Simulation summary

Formula & Space group & System & Method & Result \\
\hline
Ag5BiTe6 & C2/m & (010) surface, 12.4 Å film & r2SCAN & near-Fermi-level density of states (DOS, window half-width ≈ 0.2 eV) 0.603 states/eV per atom \\
CoFe10Ni & No. 2 & - & SevenNet-0 (machine-learned potential) & compression modulus 132 GPa \\
ordered Sc5Sb1.5As1.5 & No. 189 & neutral interstitial Sb (Sb_i), calculated in a cell of 32 atoms & PBEsol & near-Fermi-level density of states (DOS, window half-width ≈ 0.4 eV) 0.779 states/eV per atom \\
Se8Sn2TaZr & No. 10 & - & rVV10 & calculated Eg 0.00 eV \\